Q: What does r2SCAN meta-GGA give for Na2PtCl2F4 (C2/m)?
A: The Cl NQCC (absolute value) is 51.6 MHz, the highest NQR transition frequency for Cl is 25.8 MHz, the F-site V$_{zz}$ is 21.1 ×10²¹ V/m² and the F quadrupolar asymmetry parameter η$_Q$ is 0.10.

Task: estimate the r²SCAN+rVV10 result for hexagonal NaTi$_3$Bi$_5$ (P6/mmm, hexagonal).
Answer: Ti NQCC (absolute value) 36.0 MHz and highest NQR transition frequency for Ti 7.53 MHz

Task: estimate the r2SCAN meta-GGA result for orthorhombic BaCaTa$_2$O$_7$ (Immm, orthorhombic).
Answer: Ta NQCC (absolute value) 1433 MHz and highest NQR transition frequency for Ta 303 MHz

Q: What does r²SCAN+rVV10 give for orthorhombic Ca$_2$InBr$_5$ (Cmcm, orthorhombic)?
A: The In NQCC (absolute value) is 73.8 MHz and the highest NQR transition frequency for In is 12.0 MHz.

Q: What does r2SCAN meta-GGA give for Ti2PdIn (P4/mmm)?
A: The Pd NQCC (absolute value) is 96.0 MHz, the highest NQR transition frequency for Pd is 28.8 MHz, the In-site V$_{zz}$ is -12.9 ×10²¹ V/m², the In quadrupolar asymmetry parameter η$_Q$ is 0.00, the In NQCC (absolute value) is 241 MHz and the highest NQR transition frequency for In is 40.2 MHz.

Q: What does r²SCAN+U+rVV10 give for Cs2TiI5 (I4mm)?
A: The Ti NQCC (absolute value) is 67.5 MHz and the highest NQR transition frequency for Ti is 14.5 MHz.

Q: What does r2SCAN meta-GGA give for tetragonal Sr$_2$MgIr$_4$Sb$_3$ (P-4m2, tetragonal)?
A: The Mg NQCC (absolute value) is 1.19 MHz and the highest NQR transition frequency for Mg is 0.358 MHz.

Task: estimate the r2SCAN meta-GGA result for orthorhombic HfTi$_2$Si (Cmcm, orthorhombic).
Answer: Ti NQCC (absolute value) 8.57 MHz, highest NQR transition frequency for Ti 1.81 MHz, Si-site V$_{zz}$ -0.73 ×10²¹ V/m² and Si quadrupolar asymmetry parameter η$_Q$ 0.32

Q: What does r2SCAN meta-GGA give for rhombohedral K$_6$AmO$_6$ (R-3, rhombohedral)?
A: The O NQCC (absolute value) is 3.60 MHz and the highest NQR transition frequency for O is 1.06 MHz.

Task: estimate the r²SCAN+rVV10 result for tetragonal ordered Ba$_2$Sb$_{0.5}$P$_{0.5}$ (P4/mmm, tetragonal).
Answer: Sb NQCC (absolute value) 8.98 MHz, highest NQR transition frequency for Sb 2.69 MHz, P-site V$_{zz}$ 0.09 ×10²¹ V/m² and P quadrupolar asymmetry parameter η$_Q$ 0.00

Q: What does r2SCAN meta-GGA give for CsKBi2O4 (C2)?
A: The K NQCC (absolute value) is 3.96 MHz and the highest NQR transition frequency for K is 1.98 MHz.

Task: estimate the r²SCAN+rVV10 result for tetragonal MgIn$_3$Bi$_2$ (I4$_1$/amd, tetragonal).
Answer: Bi NQCC (absolute value) 243 MHz and highest NQR transition frequency for Bi 37.9 MHz

Q: What does r²SCAN+U give for triclinic Na$_2$Cu$_2$Si$_4$O$_{11}$·2H$_2$O (P-1, triclinic)?
A: The Cu NQCC (absolute value) is 77.4 MHz and the highest NQR transition frequency for Cu is 38.7 MHz.

Q: What does r2SCAN meta-GGA give for CaNbF6 (C2)?
A: The Nb NQCC (absolute value) is 93.7 MHz and the highest NQR transition frequency for Nb is 15.6 MHz.

Q: What does r²SCAN+rVV10 give for monoclinic LaSmNBr$_3$ (C2/m, monoclinic)?
A: The N NQCC (absolute value) is 0.743 MHz and the highest NQR transition frequency for N is 0.572 MHz.

Q: What does r2SCAN meta-GGA give for rhombohedral CoCrTe$_6$ (R-3, rhombohedral)?
A: The Cr NQCC (absolute value) is 1.26 MHz, the highest NQR transition frequency for Cr is 0.675 MHz, the Te-site V$_{zz}$ is 37.9 ×10²¹ V/m² and the Te quadrupolar asymmetry parameter η$_Q$ is 0.63.